DFT results

GaAl<sub>5</sub>As<sub>6</sub> [Cm], +2% uniaxial strain along [100] by DFT-PBE => volume per atom 23.9 Å³/atom
Ag<sub>5</sub>In<sub>4</sub>Sn [Cm] by DFT (LDA) => DOS near E<sub>F</sub> (about ±0.2 eV) 0.344 states/eV per atom
HgZnS2 [P63mc] by WC => computed band gap 0.49 eV
Sc<sub>2</sub>BN<sub>3</sub> [P4/mmm] by DFT-PBEsol => lowest zone-center optical phonon frequency (negative if imaginary) -641.2 cm⁻¹
RbNaPtI<sub>6</sub> [F-43m] by DFT-PBE (remark: doubtful: the gap is so narrow that the bands may be inverted) => hole effective mass m<sub>h</sub>* harmonically averaged over directions 0.725 m_0
NaAgCl<sub>2</sub> [P4/mmm], +2.4% biaxial strain in the (110) plane by DFT-PBEsol (remark: without LO-TO splitting) => highest optical phonon frequency at Γ 227 cm⁻¹
InVO4 [I41/a], +1.5% uniaxial strain along [110] by DFT-HSE06 => computed minimum direct energy gap 3.112 eV
GeSc<sub>2</sub>SeTe<sub>3</sub> [Imm2] by PET-OMAD-S (machine-learned potential) => lowest zone-center optical phonon frequency (negative if imaginary) -90.85 cm⁻¹